{"compound": "TiO₂:Al (rutile, 2 Al_Ti + 1 V_O in 16 f.u.)", "system": "lowest arrangement found, (101) film at 0% biaxial strain, space group Cm, the ideal rutile cell's axes, single domain at 0 K and fixed strain", "method": "DFT (PBEsol)", "remark": "the same calculation in r2SCAN+rVV10 missed its lab check; functionals give different space groups; for one orientation of the dopants; seems to include a switch that may be irreversible; the cell is polar, so this may be a frozen ferroelectric's response; undoped rutile TiO2 comes out much too soft", "out-of-plane differential permittivity averaged over fields from −1 to +1 MV/cm": 235, "out-of-plane ΔP at 1 MV/cm (stiffer polarity) [μC/cm²]": 10.89, "out-of-plane energy storage density at 1 MV/cm (stiffer polarity) [J/cm³]": 4.54}
{"compound": "gaseous CrO2(NH2)", "system": "name: amidodioxochromium", "method": "ωB97M-V//ωB97X-D3(BJ)", "remark": "not checked against measurements", "EA (adiabatic) [eV]": 2.35}
{"compound": "t-HfO₂:Nd (P42/nmc) with 6.25% Nd on the cation sublattice and 1.56% charge-compensating V_O on the O sublattice", "system": "relaxed lattice parameters and positions (zero stress), one Hf₃₀Nd₂O₆₃ SQS, no configurational averaging", "method": "r2SCAN+rVV10", "remark": "not checked against measurements; the tetragonal cell is distorted, and is tetragonal only on average", "Hill bulk modulus, BH [GPa]": 210, "isotropic aggregate shear modulus, (GV + GR)/2 [GPa]": 70}
{"compound": "a-GaZnO (Ga:Zn = 1:2)", "system": "O atom (neighbours Ga at 1.83 Å (which has 4 O), Ga at 1.83 Å (4 O), Ga at 2.08 Å (5 O)), non-defective cell, melt-quench realization 1", "method": "LAK ΔSCF on r2SCAN geometries", "remark": "not checked against measurements; a learned potential made the glass", "core-electron binding energy shift ΔCEBE of O 1s from the O mean in the defect-free film [eV]": 0.27}
{"compound": "the reaction MoO2Br2(g) + 2/3 NH3(g) → Mo(s) + 1/3 N2(g) + O2(g) + 2 HBr(g)", "method": "optB88-vdW//rev-vdW-DF2", "remark": "this method missed its lab check, putting depositions too far uphill", "ΔEel for the reaction [eV]": 6.26, "free energy of reaction, ΔGr, at 200 °C and a partial pressure of 1 bar for each gas [eV]": 5.00, "free energy of reaction, ΔGr, at 300 °C and a partial pressure of 1 bar for each gas [eV]": 4.79, "free energy of reaction, ΔGr, at 400 °C and a partial pressure of 1 bar for each gas [eV]": 4.58}
{"compound": "an adlayer of TaCp on Al-terminated Al3Ta(110)", "system": "1.86 nm² cell", "method": "r2SCAN+rVV10//rev-vdW-DF2", "remark": "not checked against measurements; lies above a mixture of thinner and denser layers in rev-vdW-DF2; the program warned about an electronic state", "ΔEf per adsorbate at 3.2 nm^-2 vs. Ta(s), CH₄(g), H₂(g), mean [eV]": 5.53}
{"compound": "a-InGaO (In:Ga = 2:1)", "system": "O atom (bonded to 2 In and 2 Ga at 1.88 to 2.38 Å), non-defective cell, melt-quench realization 1", "method": "r2SCAN with semicore states", "remark": "such values missed their lab check; a learned potential made the glass", "¹⁷O quadrupole coupling C_Q (eQV_zz/h) [MHz]": -2.08}
{"compound": "bare hexagonal La2O3(0001)", "system": "top La atom (originally bonded to 6 O) carrying 1 hfac (the surface has 1 H on its O atoms), 1.20 nm² cell", "method": "r2SCAN+rVV10", "QTAIM charge of the La atom [e]": 2.11, "Σq_Bader over the ligands [e]": -0.91, "outward shift of the La atom [Å]": 0.05, "d_min(La–surface) [Å]": 2.30, "CN of La to the surface (remaining bonds, excluding ligands)": 6}
{"compound": "non-crystalline InGaZnO₄ formed by cooling at 270 kelvin per picosecond", "system": "O atom (neighbours Ga at 1.93 Å (which has 4 O), Ga at 2.00 Å (6 O), In at 2.23 Å (5 O), In at 2.55 Å (5 O); 2.48 Å from the defect) at an O vacancy (charge 0; the missing O was bonded to 1 In, 1 Ga and 2 Zn; nearest metals Zn at 1.8 Å, Ga at 1.9 Å, In at 2.0 Å, Zn at 2.5 Å and Zn at 3.7 Å)", "method": "r2SCAN with a full core hole", "remark": "such values missed their lab check; a learned potential made the glass", "E_onset(with defect) − E_onset(without defect) for the same atom's O K-edge absorption [eV]": -0.59, "ΔE_centroid (O K-edge XAS, relative to the same atom without the defect) [eV]": -0.41}
{"compound": "tetragonal (P42/nmc) ZrO2 with Si on 12.5% of the cation sites, with the dopants filling adjacent cation planes in turn, normal to the polar phase's c axis", "system": "stress-free, Zr28Si4O64 cell", "method": "r2SCAN+rVV10", "remark": "this method missed its lab check; the tetragonal cell is distorted, and is tetragonal only on average", "mean static dielectric constant at fixed strain": 30.9, "ε_min^S (static, smallest principal value)": 19.0, "ε2^S (static, ε1^S ≤ ε2^S ≤ ε3^S, principal values)": 35.3, "largest eigenvalue of the static dielectric tensor at fixed strain": 38.4}
{"compound": "an adlayer of SiH on Ni/Si-terminated NiSi(010) (axes b < a < c)", "system": "1.16 nm² cell", "method": "rev-vdW-DF2", "work function at an adsorbate density of 0.9 nm⁻² [eV]": 4.91, "mean net charge per adsorbate from Bader analysis, coverage 0.9 per nm² [e]": 0.19, "work function at an adsorbate density of 6.9 nm⁻² [eV]": 4.87, "mean net charge per adsorbate from Bader analysis, coverage 6.9 per nm² [e]": 0.19, "work function at an adsorbate density of 13.9 nm⁻² [eV]": 4.60, "mean net charge per adsorbate from Bader analysis, coverage 13.9 per nm² [e]": 0.10}
{"compound": "isolated neutral Pt–Au diatomic system", "system": "lowest-energy spin-unrestricted solution found", "method": "scalar-relativistic r2SCAN", "total spin squared ⟨S²⟩ at an interatomic distance of 1.6 Å": 0.77, "total spin squared ⟨S²⟩ at an interatomic distance of 1.8 Å": 0.77, "total spin squared ⟨S²⟩ at an interatomic distance of 2 Å": 0.77, "total spin squared ⟨S²⟩ at an interatomic distance of 2.2 Å": 0.75, "total spin squared ⟨S²⟩ at an interatomic distance of 2.4 Å": 0.76}
{"compound": "AsNb", "space_group": "I4₁md", "system": "unsupported 1.13-nm-thick nanosheet with (112) faces, made, 10-atomic-layer slab, asymmetrically terminated, topmost layer Nb", "method": "PBEsol on rescaled r2SCAN geometries", "remark": "functionals differ widely on its moments", "largest atomic moment, m_max [Bohr magnetons]": 0.14, "algebraically smallest magnetic moment on any atom (largest moment defined as positive) [Bohr magnetons]": -0.02, "net total of the atom-resolved magnetic moments (20-atom cell) [Bohr magnetons]": 0.24}
{"compound": "α-cristobalite SiO₂(101) surface with 4.9 single silanol groups per nm²", "system": "O atom (in a molecule with no bond to the surface; bonded to C; accepting 2 H bonds from O) of intact adsorbed acetylacetone (enol), adsorption density 0.61 nm⁻²", "method": "HSE06 ΔSCF on r2SCAN+rVV10 geometries", "remark": "not checked against measurements", "ΔEB(O 1s) vs. C-bound O in Hacac(g) [eV]": 0.61}
{"compound": "YAl3N4", "space_group": "Cm", "system": "interstitial F, an ordered alloy, with the pure elements as reservoirs", "method": "HSE06 hybrid DFT", "remark": "a lower state may be missing; not checked against measurements", "defect formation energy E^f for a mid-gap Fermi level [eV]": -2.37, "ground-state defect charge for EF − EV = Eg/2 [e]": -1, "energy of formation for net charge -1 with the electron chemical potential at the VBM [eV]": -0.50}
{"compound": "rhombohedral YOF", "space_group": "R-3m", "system": "P on F's site", "method": "DD-RSH-CAM", "upper limit of the stable charge-state range [e]": 6, "minimum stable charge q_min [e]": -2}
{"compound": "2H-Se₂W", "system": "zinc-on-tungsten substitution, chemical potentials referenced to the elemental phases", "method": "HSE06 hybrid DFT", "remark": "a hybrid suits this metal reservoir poorly; not checked against measurements", "defect formation energy E^f for a mid-gap Fermi level [eV]": 3.96, "ground-state defect charge for EF − EV = Eg/2 [e]": -1, "energy of formation for net charge 0 with the electron chemical potential at the VBM [eV]": 4.38, "energy of formation for net charge -1 with the electron chemical potential at the VBM [eV]": 4.71, "energy of formation for net charge -2 with the electron chemical potential at the VBM [eV]": 5.87}
{"compound": "HCl(ads) on Ti₅Si₃(0001) with Si/Ti termination", "method": "detailed balance with unit sticking on rev-vdW-DF2", "remark": "this method missed its lab check on binding energies; the program warned about an electronic state", "log10 k_des(200 °C) in s⁻¹": 9.7, "log10 k_des(300 °C) in s⁻¹": 10.5, "log10 k_des(400 °C) in s⁻¹": 11.0}
{"compound": "reaction SiHF₃ + H₂O → SiF₃(OH) + H₂ in aqueous solution", "system": "purely implicit solvation in pure water, undissociated molecules at 1 M", "method": "LC-ωPBE-D3(BJ)/SMD//B3LYP-D4", "remark": "checked against only a few measurements", "ΔG of reaction (25 °C) [kJ/mol]": -80.9}
{"compound": "transition state in the aqueous cleavage of the Si-Si bond of Si(SiH3)2(OH)-SiH3 (a cluster model of silicon) by acid hydrolysis with H3O⁺", "system": "3 further explicit waters, etchant at 1 mol/L, direct path with no adduct; at this point: Si-O forms, Si-Si breaks and 3 H transfers", "method": "B3LYP-D4/C-PCM", "interatomic distance r(Si-Si) for the bond to the departing group [Å]": 3.625, "modulus of the imaginary frequency ωi [cm⁻¹]": 43, "Si-O distance (forming bond) [Å]": 1.691, "angle of the bond being formed to the leaving-group bond [deg]": 166}
{"compound": "Lu₅Tl₃", "space_group": "P6₃/mcm", "system": "DFT-r2SCAN optimised crystal structure", "method": "LAK", "average carrier speed at the Fermi level [×10⁵ m/s]": 2.31}
{"compound": "Si₃Ge (P-4m2) containing 1.5×10²¹ Sb atoms/cm³ in place of 12.5% of the Ge atoms", "system": "neutral dopants arranged periodically in an ordered alloy, fixed undoped r2SCAN cell, without spin-orbit interaction", "method": "TASK on r2SCAN geometries", "remark": "the same calculation in HSE06 missed its lab check", "calculated carrier-induced bandgap shift at matched electron density (undoped host, uniform neutralising background) [eV]": -0.044}
{"compound": "amorphous phase of In-Ga-Zn-O with 1:1:4 cation stoichiometry", "system": "Zn atom (neighbours O at 1.91, 2.03 and 2.13 Å; H at 1.63 Å; nearest metal Zn at 2.93 Å; 1.63 Å from the defect) at interstitial H (charge -1; as H on metal; nearest metals Zn at 1.6 Å, Zn at 2.0 Å, Zn at 2.5 Å, Zn at 2.7 Å and Zn at 3.1 Å)", "method": "HSE06 on r2SCAN geometries", "remark": "such values missed their lab check; a learned potential made the glass; usually not the lowest form at this charge", "QCC C_Q for Zn-67 [MHz]": -27.7, "quadrupolar asymmetry parameter ηQ": 0.28}
{"compound": "Si(100)-(2×1), with one Cl on each dimer atom", "system": "Ru atom (in O4Ru; bonded to 4 O, and to Si of the surface) of reacted RuO4 (split into Ru (on Si) and 4 × O (on Si)), coverage 0.85 per nm²", "method": "r2SCAN ΔSCF on r2SCAN+rVV10 geometries", "remark": "not checked against measurements; other products may be lower; less sure for a transition metal in a compound", "initial-state term of ΔEB(Ru 3d5/2) relative to Ru attached to 4 O in RuO₄ gas [eV]": -7.66}
{"compound": "gaseous SeEtCl⁻", "system": "doublet, anion of: chloro(ethyl)selenium", "method": "ωB97X-D3(BJ)", "Hirshfeld charge on Se [e]": -0.23, "total Hirshfeld charge of the C₂H₅ ligand [e]": -0.18, "Hirshfeld charge on Cl [e]": -0.59, "Hirshfeld spin population on the Se atom": 0.70, "Hirshfeld ρ_spin(C₂H₅)": 0.05, "Hirshfeld spin population on the Cl atom": 0.25}
{"compound": "CHC on CH₃C/Ir(111) at a precoverage of 4.8 CH₃C/nm²", "system": "cell cross-section 1.03 nm^2", "method": "rev-vdW-DF2", "d_min(C–Ir), adsorbate C to surface Ir [Å]": 1.91, "intramolecular C–C bond length of the adsorbed species [Å]": 1.35, "C-H bond length of the adsorbed species [Å]": 1.09}
{"compound": "HF-induced Ga–O cleavage of Ga(OH)₂(H₂O)–OZn(OH)(H₂O)₂ in the aqueous phase (cluster representing an oxide of In, Ga, Zn or Sn, such as IGZO or ITO)", "system": "3 added explicit waters, c(etchant) = 1 mol/L, via initial addition of the new group to the metal", "method": "ωB97M-V/C-PCM//B3LYP-D4", "remark": "this method missed its lab check; includes the metal's uptake of water; the metal may hold too few waters; forms with a further bridge, which can be much lower, were left out", "complexation free energy at 25 °C (reactant complex minus separated reactants) [kJ/mol]": -20.8, "first transition-state free energy referenced to the reactants at infinite separation (gallium–fluorine bond formation, 25 °C) [kJ/mol]": 4.1, "Gibbs energy with respect to the infinitely separated reactants of the intermediate with the bond intact and a new group other than water coordinated to the metal at 25 °C [kJ/mol]": -22.3, "Gibbs energy at 25 °C of the second transition state, where the gallium–oxygen bond breaks, referenced to infinitely separated reactants [kJ/mol]": -6.7, "G(product complex) − G(separated reactants) at 25 °C [kJ/mol]": -11.4}
{"compound": "isolated neutral V–Ge diatomic system", "system": "lowest state found, classical two-body scattering using the repulsive portion of V(R), COM collision energy", "method": "scalar-relativistic Hartree-Fock", "remark": "not checked against measurements", "momentum-transfer cross section at 100 eV [Å²]": 3.78, "momentum-transfer cross section at 300 eV [Å²]": 2.26, "momentum-transfer cross section at 1000 eV [Å²]": 1.13, "momentum-transfer cross section at 3000 eV [Å²]": 0.575}
{"compound": "a-InZnO (In:Zn = 1:2)", "system": "Zn atom (bonded to 4 O at 1.95 to 2.00 Å) (the higher in coupling of 2 such), non-defective cell, melt-quench realization 1", "method": "r2SCAN meta-GGA", "remark": "such values missed their lab check; a learned potential made the glass; the sign means little, as η is near 1", "QCC C_Q for Zn-67 [MHz]": 10.6, "quadrupolar asymmetry parameter ηQ": 0.91}
{"compound": "(0001) surface of β-Si₃N₄ bearing 6.0 NH₂ and 6.0 NH per square nanometer", "system": "band of the symmetric N-H stretch of weakly hydrogen-bonded NH2 bonded to Si (7 modes per cell) at the reacting site before the step N-H* + MoCl5 → N-MoCl4* + HCl, supercell cross-section 1.5 nm²", "method": "r2SCAN+rVV10", "remark": "not checked against measurements", "IR intensity per cell from the dynamic dipole normal to the surface [km/mol]": 0.0}
{"compound": "dissociative electron ionisation of an isolated ScOCl molecule giving neutral ScO, Cl⁺ and 2 outgoing electrons", "method": "CCSD(T)//ωB97X-D3(BJ)", "remark": "not checked against measurements", "thermodynamic energy threshold E_thr at 0 K [eV]": 17.65}
{"compound": "gaseous CH2FCN⁺", "system": "doublet, cation of: fluoroacetonitrile", "method": "ωB97X-D3(BJ)", "zero point energy (ZPE) [eV]": 0.929, "smallest harmonic wavenumber [cm⁻¹]": 217, "harmonic wavenumber of the highest-frequency mode [cm⁻¹]": 2797}